Within r2SCAN (on a learned potential's structures, which DFT didn't relax again where its forces were small, with any size correction from that potential's own relaxations), GdInO3 (P63cm) (ion: O, by: vacancy, charge: 0, directions: 3) (remark: here with no correction for the supercell's size) is found to have an energy barrier for vacancy-mediated O migration in three dimensions (neutral cell) of 2.47 eV.